Formula	Symmetry	Method	Result
BiMnF6	Cmme, No. 67	PBE+U	lattice parameter a 8.463 angstrom; lattice parameter b 10.30 angstrom; lattice parameter c 5.012 angstrom
Cd2BeS2Se	P3m1	DFT (PBE)	second-order elastic constant C33 125.1 GPa; second-order elastic constant C44 14.57 GPa; Voigt-Reuss-Hill Poisson ratio ν_VRH 0.390; longitudinal acoustic velocity (polycrystalline average) 4.006 km s⁻¹; isotropic aggregate VS 1.700 km s⁻¹; Debye temperature (elastic) 200.8 K